Simulation summary

Cd2SnGeN4 (Pmn21) by r²SCAN+rVV10 => computed E_g (direct) 0.19 eV
AuLaO (P4/nmm) by HSE06 => computed bandgap energy 0.38 eV
Ga2O7Si2 (C2/c), H interstitial defect by r²SCAN, against HSE06's band edges => depth of the donor charge transition level from the CBM 1.17 eV, acceptor level position above E_v 4.80 eV, distance of the deepest charge transition level from the closer band edge 1.17 eV, defect formation energy of the +1 hydrogen interstitial at the valence band edge with respect to gaseous H2 -2.43 eV
Ba2BiInO6 (C2/m) by r2SCAN => computed bandgap energy 0.67 eV
C4GaNSi4 (211) (C2) by r2SCAN (remark: may be polar) => γ_surf 2.92 J m-2
hafnon (hafnium silicate) by derived from the study of a defect (r²SCAN, against HSE06's band edges), and from the study of self-trapping (r²SCAN, with the carrier's self-interaction removed) => energy cost of replacing a hole with a proton -1.46 eV
BeGeAs2 (Pna21), (010) surface by r2SCAN => IP 5.23 eV
AcBa2F5S (P4/nmm) by SCAN => calculated density 5.81 g/cm^3